First-principles data

HfTiO4 in P21/c, (001) surface, 10.4 Å film; PBE; EA 3.8 eV
Al3PAsSb in Cm, (010) surface, 6.1 Å film; HSE06@PBE; EA 4.9 eV
ordered Sn<sub>0.5</sub>Si<sub>0.5</sub>O<sub>2</sub>(110) in C222<sub>1</sub>, No. 20, 5.3 Å thin film; PBE; EA 5.6 eV
Pb2SSe in R-3m, (11-20) surface, 4.2 Å film; HSE06; EA 3.0 eV
xenotime YPO4 in I41/amd, (110) surface, 4.9 Å film; PBE0; EA 2.1 eV
GaAl<sub>2</sub>PAs<sub>2</sub>(010) in Imm2, No. 44, 18.0 Å thin film; LAK; EA 4.0 eV
GeBiSbSe<sub>4</sub> in R3m, No. 160, 2D slab, number of layers: 1; LDA (remark: doubtful); EA 4.8 eV
BiInS<sub>3</sub>, 2D slab; LDA (remark: doubtful); EA 5.0 eV
Ge(111), H-terminated 16.6 Å slab; PBEsol; EA 4.3 eV
theta-Al<sub>2</sub>O<sub>3</sub>(110), 8.5 Å thin film; PBEsol; EA 3.2 eV; vs lab value: Al2O3 (amorphous): electron affinity 3 eV
ordered Cd<sub>0.5</sub>Hg<sub>0.5</sub>Te(11-20) in P3m1, No. 156, 6.8 Å thin film; optB88-vdW; EA 3.7 eV
ordered Ga<sub>0.5</sub>Al<sub>0.5</sub>P<sub>0.75</sub>As<sub>0.25</sub>(010) in Cm, No. 8, 7.8 Å thin film; HSE06@PBE; EA 3.6 eV
SiGe<sub>3</sub>H, 2D slab, fluorine replacing the outermost hydrogen; PBEsol; EA 6.9 eV
ordered Sn<sub>0.5</sub>Ge<sub>0.5</sub>O<sub>2</sub>(001) in I4<sub>1</sub>/a, No. 88, 5.4 Å thin film; HSE06@PBE; EA 6.0 eV
TlSbTe<sub>2</sub>(11-20) in R-3m, No. 166, 11.2 Å thin film; PBE; EA 4.3 eV
CuNbO<sub>3</sub>(100) in C2/m, No. 12, 5.1 Å thin film; AM05; EA 4.3 eV
BiSbSeTe2 in R3m, sheet, 3 layers; HSE06 (remark: doubtful); EA 4.4 eV
ordered Cs<sub>0.5</sub>K<sub>0.5</sub>F(110) in P4/mmm, No. 123, 8.8 Å thin film; RPBE; EA 0.9 eV
ordered Ga<sub>0.4</sub>Al<sub>0.6</sub>As(100) in I-4m2, No. 119, 8.1 Å thin film; PBE; EA 4.1 eV
In3GaP4 in Cm, (010) surface, 6.1 Å film; r2SCAN+rVV10; EA 4.6 eV
CaCl<sub>2</sub>, (111)-oriented film, ≈8 Å thick, Cl → I substitution at the outermost Cl sites; PBEsol; EA 2.9 eV
ordered In<sub>0.25</sub>Ga<sub>0.5</sub>Al<sub>0.25</sub>P(010) in Cm, No. 8, 4.0 Å thin film; PBE+D3(BJ); EA 3.7 eV
ordered Cd<sub>0.5</sub>Zn<sub>0.5</sub>S(11-20) in R3m, No. 160, 5.9 Å thin film; PBE; EA 3.9 eV
YNbO<sub>4</sub>(100) in P2<sub>1</sub>, No. 4, 5.1 Å thin film; HSE06@PBE; EA 3.4 eV